Calculated properties

monoclinic HfGeO₄ (hafnium germanate) [#15], rhodium on the germanium site, 1 out of 4 / M11 / calculated energy gap between occupied and unoccupied states 7.858 eV / net spin magnetic moment per cell 1 Bohr magnetons / maximum local spin moment 0.779 Bohr magnetons
trigonal Ca₆Sn₂O [#164], neutral helium interstitial, supercell size: 27 atoms / HISS+SOC (remark: doubtful) / calculated energy gap between occupied and unoccupied states 0.192 eV
orthorhombic CaTiO₃ (calcium titanate) [#74], phosphorus on the oxygen site (4-fold site), 1 out of 24 / PBEsol / calculated energy gap between occupied and unoccupied states 0.483 eV
monoclinic ordered HfS₀.₈Se₀.₈Te₀.₄ [#8], antimony on the selenium site (site 3 of 4), 1 out of 8 / HSE06+D3(BJ) / calculated energy gap between occupied and unoccupied states 0.000 eV